With r2SCAN, we obtain for SrPd3S4 (Pm-3n) an elastic shear modulus of 40 GPa and a Young modulus of 107 GPa. Calculations on Sr2CuO2(O2) (P-1) with r2SCAN+U+rVV10 yield an elastic shear modulus of 37 GPa and a Young modulus of 97 GPa.